Calculated properties

HSE06+D3(BJ) gives quartz-type germanium dioxide a calculated lowest direct band-gap energy E_dir of 5.393 eV. Experimentally, it has a band gap of 6.6 eV (hexagonal, quartz type). PBE0@PBE predicts that ordered Si₀.₂₅Ge₀.₇₅C in P4̄3m (uniaxial [001] strain of -1%) has a calculated lowest direct band-gap energy E_dir of 2.999 eV. PBE0@PBE predicts that ordered Cs₀.₅K₀.₅Cl in R3̄m (+1% biaxial strain in (0001), no Poisson relaxation) has a calculated lowest direct band-gap energy E_dir of 7.047 eV. mBJ gives AlInSc₂N₄ in R3̄m a calculated lowest direct band-gap energy E_dir of 3.027 eV.